Simulation summary

Si–O bond-breaking step in the wet etching of SiO₂ (modeled by the Si(OSiH₃)₃-OH cluster) by aqueous HF with acetic acid, 3 more waters included explicitly, 1 mol dm⁻³ etchant with its components already associated, proceeds associatively by ωB97M-V/SMD//B3LYP-D4 (remark: this method missed its lab check) → maximum Gibbs energy rise from the reactants or any minimum to a later transition state at 25 °C 52.7 kJ/mol, log10 of the per-bond transition state theory rate in s⁻¹ at 25 °C with 1 M preformed etchant complex 3.6
Si-O bond breaking by F⁻(aq) in a cluster model of hydrogen silsesquioxane (SiH₂(OH)-OSiH₃), 1 M etchant, 3 more waters treated explicitly, associative channel by LC-ωPBE-D3(BJ)/SMD//B3LYP-D4 (remark: this method missed its lab check; rough, as its top isn't a saddle) → maximum Gibbs energy rise from the reactants or any minimum to a later transition state at 25 °C 70.2 kJ/mol, log10 of the reaction rate per bond in 1/s from the Eyring equation at 25 °C with 1 M etchant 0.5
Si–H bond rupture in aqueous medium with F⁻ as the etching species (SiGe represented by the cluster Si(GeH₃)₃–H), 1 M etchant, 3 more waters treated explicitly, associative channel by ωB97M-V/SMD//B3LYP-D4 (remark: this method missed its lab check) → maximum Gibbs energy rise from the reactants or any minimum to a later transition state at 25 °C 128.5 kJ/mol, log10 of the reaction rate per bond in 1/s from the Eyring equation at 25 °C with 1 M etchant -9.7, Eyring log(k2/M⁻¹ s⁻¹) per bond at 25 °C and infinite dilution -9.7
the aqueous cleavage of the Si-C bond of Si(OH)3-CH2SiH3 (a cluster model of SiC or SiCO) by water, 2 further explicit waters, in pure water, an alternative to the lowest path found, associative path by r2SCAN-D4/SMD//B3LYP-D4 (remark: this method missed its lab check) → maximum Gibbs energy rise from the reactants or any minimum to a later transition state at 25 °C 173.0 kJ/mol
the aqueous oxidation of the Si-Ge bond of Si(GeH3)F2-GeH3 (a cluster model of SiGe) by H2O2, 3 further explicit waters, etchant at 1 mol/L, multistep oxidation by ωB97M-V/C-PCM//B3LYP-D4 (remark: this method missed its lab check; ωB97M-V's barriers for Ge and SiGe are far above those from measured etch rates) → maximum Gibbs energy rise from the reactants or any minimum to a later transition state at 25 °C 85.8 kJ/mol, log10 of the reaction rate per bond in 1/s from the Eyring equation at 25 °C with 1 M etchant -2.2
aqueous cleavage of the Si-O bond of Si(OH)3-OAl(OH)3⁻ (a cluster model of a silicate of Al) by HF, 1 M etchant, 3 more waters treated explicitly, associative channel by r2SCAN-D4/SMD//B3LYP-D4 (remark: this method missed its lab check; the metal has fewer neighbors than in many solids, so may react far more easily than its film; the metal may hold too few waters; forms with a further bridge, which can be much lower, were left out) → maximum Gibbs energy rise from the reactants or any minimum to a later transition state at 25 °C 55.2 kJ/mol, log10 of the reaction rate per bond in 1/s from the Eyring equation at 25 °C with 1 M etchant 3.1
acid hydrolysis of the Ge–N bond by aqueous H₃O⁺ in the Ge(OH)₃-NHGe(OH)₃ cluster model of an oxidized germanium nitride surface, 1 M etchant, 3 more waters treated explicitly, associative channel by ωB97M-V/C-PCM//B3LYP-D4 (remark: this method missed its lab check; a lower path may exist) → maximum Gibbs energy rise from the reactants or any minimum to a later transition state at 25 °C 41.3 kJ/mol, log10 of the reaction rate per bond in 1/s from the Eyring equation at 25 °C with 1 M etchant 5.6
the aqueous cleavage of the Ge-Si bond of GeH3-SiH3 (a cluster model of SiGe) by HF2⁻, 3 further explicit waters, etchant at 1 mol/L, direct path with no adduct by ωB97M-V/SMD//B3LYP-D4 (remark: this method missed its lab check; ωB97M-V's barriers for Ge and SiGe are far above those from measured etch rates) → maximum Gibbs energy rise from the reactants or any minimum to a later transition state at 25 °C 161.9 kJ/mol, log10 of the reaction rate per bond in 1/s from the Eyring equation at 25 °C with 1 M etchant -15.6, Eyring log(k2/M⁻¹ s⁻¹) per bond at 25 °C and infinite dilution -15.6
the aqueous oxidation of the Si-Sn bond of Si(OH)3-SnH3 (a cluster model of SiGeSn) by HO2⁻, 3 further explicit waters, etchant at 1 mol/L, multistep oxidation by r2SCAN-D4/SMD//B3LYP-D4 (remark: this method missed its lab check) → maximum Gibbs energy rise from the reactants or any minimum to a later transition state at 25 °C 38.6 kJ/mol, log10 of the reaction rate per bond in 1/s from the Eyring equation at 25 °C with 1 M etchant 6.0
aqueous cleavage of the Si-O bond of Si(CH3)3-OSi(CH3)2(OSi(CH3)3) by OH⁻, 1 M etchant, 3 more waters treated explicitly, associative channel by ωB97M-V/C-PCM//B3LYP-D4 (remark: this method missed its lab check) → maximum Gibbs energy rise from the reactants or any minimum to a later transition state at 25 °C 85.7 kJ/mol, log10 of the reaction rate per bond in 1/s from the Eyring equation at 25 °C with 1 M etchant -2.2
reaction in which water, assisted by HF, cleaves the B–F bond of [B(OH)F₂-F]⁻ in aqueous solution, 3 extra explicit H2O, [etchant] = 1 M, direct, adduct-free alternative to the lowest pathway found by r2SCAN-D4/SMD//B3LYP-D4 (remark: this method missed its lab check) → maximum Gibbs energy rise from the reactants or any minimum to a later transition state at 25 °C 88.1 kJ/mol
the aqueous cleavage of the Si-N bond of SiH(OH)2-NHSiH3 (a cluster model of silicon nitride) by OH⁻, 3 further explicit waters, etchant at 1 mol/L, associative path by r2SCAN-D4/SMD//B3LYP-D4 (remark: this method missed its lab check; ωB97M-V's Si-N barriers are far below those from measured etch rates) → maximum Gibbs energy rise from the reactants or any minimum to a later transition state at 25 °C 47.6 kJ/mol, log10 of the reaction rate per bond in 1/s from the Eyring equation at 25 °C with 1 M etchant 4.5
reaction of the OH⁻ ion with SiH(GeH₃)F-H (a cluster model of SiGe) in water that breaks the Si-H bond, 1 M etchant, 3 more waters treated explicitly, associative channel by ωB97M-V/C-PCM//B3LYP-D4 (remark: this method missed its lab check; rough, as its top isn't a saddle) → maximum Gibbs energy rise from the reactants or any minimum to a later transition state at 25 °C 52.8 kJ/mol, log10 of the reaction rate per bond in 1/s from the Eyring equation at 25 °C with 1 M etchant 3.5
aqueous cleavage of the Si-O bond of Si(OH)-O at a corner of the cage Si4O6, whose other corners bear H (a cluster model of SiO2) by HF, 1 M etchant, 3 more waters treated explicitly, associative channel by ωB97M-V/C-PCM//B3LYP-D4 (remark: this method missed its lab check) → maximum Gibbs energy rise from the reactants or any minimum to a later transition state at 25 °C 49.6 kJ/mol, log10 of the reaction rate per bond in 1/s from the Eyring equation at 25 °C with 1 M etchant 4.1
aqueous oxidation of the Si-Si bond of SiH(OSiH3)(SiH3)-SiH3 (a cluster model of silicon's native oxide) by H2O2, with 3 extra water molecules treated explicitly, 1 mol L⁻¹ etchant, oxidation via a multistep mechanism by PBE0-D3(BJ)/SMD//B3LYP-D4 (remark: this method missed its lab check) → maximum Gibbs energy rise from the reactants or any minimum to a later transition state at 25 °C 81.2 kJ/mol, log10 of the reaction rate per bond in 1/s from the Eyring equation at 25 °C with 1 M etchant -1.4
the aqueous cleavage of the Si-Cl bond of Si(OSiH3)2(OH)-Cl (a cluster model of SiO2 with leftover Cl) by HF, 3 further explicit waters, etchant at 1 mol/L, associative path by r2SCAN-D4/SMD//B3LYP-D4 (remark: this method missed its lab check) → maximum Gibbs energy rise from the reactants or any minimum to a later transition state at 25 °C 40.5 kJ/mol, log10 of the reaction rate per bond in 1/s from the Eyring equation at 25 °C with 1 M etchant 5.7
aqueous Ga(OH)F(H₂O)-OGa(OH)₂(H₂O) + H₂O₂ reaction (Ga–O cleaved, etchant O–O bond preserved, Ga₂O₃ cluster model), 1 M etchant, 3 more waters treated explicitly, bond from the metal to the incoming group forms first by PBE0-D3(BJ)/SMD//B3LYP-D4 (remark: this method missed its lab check; the metal has fewer neighbors than in many solids, so may react far more easily than its film; the metal may hold too few waters; ωB97M-V's barriers on metals are below measured ones; forms with a further bridge, which can be much lower, were left out) → maximum Gibbs energy rise from the reactants or any minimum to a later transition state at 25 °C 45.9 kJ/mol, log10 of the reaction rate per bond in 1/s from the Eyring equation at 25 °C with 1 M etchant 4.8
aqueous cleavage of the Si-O bond of SiF3-OB(OH)3⁻ (a cluster model of borosilicate glass) by F⁻, 1 M etchant, 3 more waters treated explicitly, associative channel by LC-ωPBE-D3(BJ)/SMD//B3LYP-D4 (remark: this method missed its lab check; continuum solvation is poor at so high a charge) → maximum Gibbs energy rise from the reactants or any minimum to a later transition state at 25 °C 50.7 kJ/mol, log10 of the reaction rate per bond in 1/s from the Eyring equation at 25 °C with 1 M etchant 3.9
reaction in which HOCl in water oxidizes the silicon–germanium bond of the SiGe model cluster Si(GeH₃)(OH)₂-GeH₃, with 3 extra water molecules treated explicitly, 1 mol L⁻¹ etchant, oxidation via a multistep mechanism by ωB97M-V/SMD//B3LYP-D4 (remark: this method missed its lab check; ωB97M-V's barriers for Ge and SiGe are far above those from measured etch rates) → maximum Gibbs energy rise from the reactants or any minimum to a later transition state at 25 °C 86.2 kJ/mol, log10 of the reaction rate per bond in 1/s from the Eyring equation at 25 °C with 1 M etchant -2.3, Eyring log(k2/M⁻¹ s⁻¹) per bond at 25 °C and infinite dilution -2.3
the aqueous cleavage of the Si-O bond of Si(OH)2-O in the ring Si(OH)2O(Si(OH)2O)3 (a cluster model of SiO2) by acid hydrolysis with H3O⁺, 3 further explicit waters, etchant at 1 mol/L, associative path by r2SCAN-D4/SMD//B3LYP-D4 (remark: this method missed its lab check; probably too high, as the hydronium must stay beside the bond) → maximum Gibbs energy rise from the reactants or any minimum to a later transition state at 25 °C 81.1 kJ/mol, log10 of the reaction rate per bond in 1/s from the Eyring equation at 25 °C with 1 M etchant -1.4
oxidation of the Si-Si bond in the silicon cluster model Si(OH)₃-SiH₃ by HOCl in aqueous solution, 3 additional explicit water molecules, 1 M etchant, stepwise oxidation, alternative to the lowest pathway found by PBE0-D3(BJ)/SMD//B3LYP-D4 (remark: this method missed its lab check) → maximum Gibbs energy rise from the reactants or any minimum to a later transition state at 25 °C 68.1 kJ/mol
aqueous cleavage of the Zn-O bond of Zn(OH)(H2O)2-OZn(OH)(H2O)2 (a cluster model of an oxide of In, Ga, Zn or Sn, such as IGZO or ITO) by Cl⁻, with 3 more explicit water molecules and 1 mol dm⁻³ etchant, entering group attaches to the metal first, not the most favourable route found by ωB97M-V/SMD//B3LYP-D4 (remark: this method missed its lab check; rough, as a constrained structure stands in for a saddle; the metal has fewer neighbors than in many solids, so may react far more easily than its film; the metal may hold too few waters; ωB97M-V's barriers on metals are below measured ones; forms with a further bridge, which can be much lower, were left out) → maximum Gibbs energy rise from the reactants or any minimum to a later transition state at 25 °C 53.7 kJ/mol
cleavage of the Si–Si bond in the Si cluster model SiH(SiH₃)(OH)-SiH₃ by aqueous HF₂⁻, 1 M etchant, 3 more waters treated explicitly, associative channel by ωB97M-V/C-PCM//B3LYP-D4 (remark: this method missed its lab check) → maximum Gibbs energy rise from the reactants or any minimum to a later transition state at 25 °C 61.5 kJ/mol, log10 of the reaction rate per bond in 1/s from the Eyring equation at 25 °C with 1 M etchant 2.0
Si(OSiH₃)(OH)₂–OSiH₃ + H2O (aqueous Si–O cleavage, SiO₂ cluster model), pure water, 3 explicit water molecules added, via the associative pathway by PBE0-D3(BJ)/SMD//B3LYP-D4 (remark: this method missed its lab check) → maximum Gibbs energy rise from the reactants or any minimum to a later transition state at 25 °C 86.1 kJ/mol, decadic logarithm of the Eyring–Polanyi rate per bond in s⁻¹ at 25 °C in neat water -2.3
Si–C bond scission by water in the low-k SiOCH cluster model SiF₃–CH₃ under aqueous conditions, 1 further explicit water, in pure water, associative path by ωB97M-V/C-PCM//B3LYP-D4 (remark: this method missed its lab check; a lower path may exist) → maximum Gibbs energy rise from the reactants or any minimum to a later transition state at 25 °C 184.9 kJ/mol, decadic logarithm of the Eyring–Polanyi rate per bond in s⁻¹ at 25 °C in neat water -19.6
Si–Ge oxidation by HO₂⁻(aq) in SiGe modeled as the SiH(GeH₃)(SiH₃)-GeH₃ cluster, with 3 extra water molecules treated explicitly, 1 mol L⁻¹ etchant, oxidation via a multistep mechanism by PBE0-D3(BJ)/SMD//B3LYP-D4 (remark: this method missed its lab check; ωB97M-V's barriers for Ge and SiGe are far above those from measured etch rates) → maximum Gibbs energy rise from the reactants or any minimum to a later transition state at 25 °C 47.4 kJ/mol, log10 of the reaction rate per bond in 1/s from the Eyring equation at 25 °C with 1 M etchant 4.5
aqueous cleavage of the Ge-O bond of Ge(OH)3-OSiH3 (a cluster model of SiGe's oxide) by acetic acid, 3 extra explicit H2O, [etchant] = 1 M, associative alternative to the lowest pathway found by r2SCAN-D4/SMD//B3LYP-D4 (remark: this method missed its lab check) → maximum Gibbs energy rise from the reactants or any minimum to a later transition state at 25 °C 55.9 kJ/mol
Si-C bond breaking in the Si(CH₂SiH₃)₂(OH)-CH₂SiH₃ model cluster for SiC or SiCO (etchant: HF, solvent: water), 3 additional explicit water molecules, 1 M etchant, dissociative pathway by LC-ωPBE-D3(BJ)/SMD//B3LYP-D4 (remark: this method missed its lab check) → maximum Gibbs energy rise from the reactants or any minimum to a later transition state at 25 °C 151.3 kJ/mol, log10 of the reaction rate per bond in 1/s from the Eyring equation at 25 °C with 1 M etchant -13.7
aqueous Si(OH)F₂-OSiH₃ + H₂F₃⁻ reaction (Si–O cleavage, SiO₂ cluster model), 1 M etchant, 3 more waters treated explicitly, associative channel by ωB97M-V/C-PCM//B3LYP-D4 (remark: this method missed its lab check) → maximum Gibbs energy rise from the reactants or any minimum to a later transition state at 25 °C 31.7 kJ/mol, log10 of the reaction rate per bond in 1/s from the Eyring equation at 25 °C with 1 M etchant 7.2
the aqueous oxidation of the Si-Si bond of SiH2(OH)-SiH2SiH3 (a cluster model of silicon) by H2O2, 3 further explicit waters, etchant at 1 mol/L, multistep oxidation by ωB97M-V/C-PCM//B3LYP-D4 (remark: this method missed its lab check) → maximum Gibbs energy rise from the reactants or any minimum to a later transition state at 25 °C 107.9 kJ/mol, log10 of the reaction rate per bond in 1/s from the Eyring equation at 25 °C with 1 M etchant -6.1
Si–H bond rupture in aqueous medium with F⁻ as the etching species (SiGe represented by the cluster SiH(GeH₃)F–H), 1 M etchant, 3 more waters treated explicitly, associative channel by ωB97M-V/C-PCM//B3LYP-D4 (remark: this method missed its lab check) → maximum Gibbs energy rise from the reactants or any minimum to a later transition state at 25 °C 97.5 kJ/mol, log10 of the reaction rate per bond in 1/s from the Eyring equation at 25 °C with 1 M etchant -4.3
aqueous-phase reaction SiH₃-SiH₃ + HF₂⁻ (Si–Si cleavage, Si cluster model), 1 M etchant, 3 more waters treated explicitly, associative channel by ωB97M-V/SMD//B3LYP-D4 (remark: this method missed its lab check) → maximum Gibbs energy rise from the reactants or any minimum to a later transition state at 25 °C 88.8 kJ/mol, log10 of the reaction rate per bond in 1/s from the Eyring equation at 25 °C with 1 M etchant -2.8, Eyring log(k2/M⁻¹ s⁻¹) per bond at 25 °C and infinite dilution -2.8